When KMoCl5 in C2/c, no. 15 is calculated with HSE06, the calculated E_g (direct) is 1.72 eV.